Calculated properties

Formula, Symmetry, Functional, Remark, Formation energy [eV/atom]
Ca2ZrS2Se2, "I4/mmm, tetragonal", PET-OMat-S (machine-learned potential), -, -1.6
Ta5V3N8, "Amm2, orthorhombic", PBEsol, -, -1.2
Sn3Bi, "I-42d, tetragonal", SevenNet-0 (machine-learned potential), -, 0.0
Ti2Nb3Ru5, "P4/mmm, tetragonal", LDA, doubtful: it includes the strain energy of another functional's geometry, -0.4
RuCuZn2, Fm-3m, LDA, doubtful: it includes the strain energy of another functional's geometry, -0.1
Ga2Al5Sb7, R3m, PBEsol, -, -0.1
SnSiC4N8, "P-43m, cubic", PBEsol, doubtful: two programs disagree under PBEsol, 0.0
TiPt2Al5, I4/mmm, BEEF-vdW, -, -0.7
ZrVW, "Imma, orthorhombic", PBEsol, -, -0.1
Ba3SiN3, "R-3, rhombohedral", PBEsol+D3(BJ), doubtful: it includes the strain energy of another functional's geometry, -1.1
Hf2NbGa2, "P4/mbm, tetragonal", PBEsol, -, -0.5
AuNi2InSn4, "P-3m1, trigonal", r2SCAN, -, -0.1